r²SCAN+D3(BJ)-ATM+SOC run on Hg₃SeTe₂ (Imm2, No. 44) (remark: doubtful: it includes the strain energy of another functional's geometry) finished: energy of formation = -0.2 eV/atom
DFT-PBEsol run on Sn₃Pd₈ (C2/m, No. 12) finished: energy of formation = -0.5 eV/atom